{"compound": "C1 Se2 Ta1 V1", "space_group": "P3m1", "system": "freestanding sheet, number of layers: 2", "method": "HSE06+D3(BJ)", "remark": "doubtful", "E_vac − E_F [eV]": 4.87}